At the r²SCAN with HSE06 band edges level, the TiAl/InGaP2(110) contact (remark: this method failed a lab check: a barrier's change between two contacts on one III–V crystal; this method failed a lab check: a barrier's change between two nitrides or other such compounds on Si or Ge) shows an electron barrier of 0.50 eV and a hole barrier of 1.24 eV.
According to r²SCAN+rVV10 with HSE06 band edges, tetragonal Ti5Te4(110) on a tetragonal BaTiO3(210) substrate (remark: this method failed a lab check: a barrier's change between two metals on one substrate) has an electron barrier of 0.10 eV and a hole barrier of 3.18 eV.
At the r²SCAN+rVV10 with HSE06 band edges level, orthorhombic AuSn4(010) on a monoclinic ZrO2(11-1) substrate (remark: this method failed a lab check: a barrier's change between two metals on one substrate) shows an electron barrier of 1.24 eV and a hole barrier of 3.97 eV.
At the r²SCAN+rVV10 with HSE06 band edges level, Pm-3n V3Sb(100) on P4/mbm KAlF4(001) (remark: this method failed a lab check: a barrier's change between two metals on one substrate) shows an electron barrier of 2.59 eV and a hole barrier of 7.11 eV.
At the r²SCAN+rVV10 with HSE06 band edges level, single-layer antimonene contacted by TiN(100) (remark: this method failed a lab check: a barrier's change between two contacts, against spectra) shows an electron barrier of 0.272 eV and a hole barrier of 1.197 eV.
According to r²SCAN+rVV10 with HSE06 band edges, cubic RuAl(110) on an orthorhombic Ca2SnO4(010) substrate (remark: this method failed a lab check: a barrier's change between two metals on one substrate) has an electron barrier of 0.67 eV and a hole barrier of 3.80 eV.
At the r²SCAN+rVV10 with HSE06 band edges level, Pm-3n V3Si(111) on P63/mmc InGaO3(0001) (remark: this method failed a lab check: a barrier's change between two metals on one substrate) shows an electron barrier of -0.27 eV and a hole barrier of 3.57 eV.
At the r²SCAN with HSE06 band edges level, Ti2AlN on H-terminated diamond(110) (remark: this method failed its lab check) shows an electron barrier of 4.82 eV and a hole barrier of 0.47 eV.
According to r²SCAN+rVV10 with HSE06 band edges, cubic MgAu(110) on a monoclinic Cu2GeS3(010) substrate (remark: this method failed a lab check: a barrier's change between two metals on one substrate) has an electron barrier of 0.51 eV and a hole barrier of 0.72 eV.
According to r²SCAN+rVV10 with HSE06 band edges, a film of Bi(0001) on SnO2(101) (rutile type) has an electron barrier of -0.16 eV.
At the r²SCAN level, Ge(001)/TiGe2(010) heterointerface with Sb atoms occupying Ge sites (1.24×10¹⁴ per cm²) (remark: the Fermi level reaches a band edge; an idealized interface; this method failed its lab check) shows an electron barrier of 0.27 eV and a hole barrier of 0.08 eV.
According to r²SCAN+rVV10 with HSE06 band edges, a film of Ag(111) on BeO(10−10) (wurtzite type) has an electron barrier of 4.98 eV.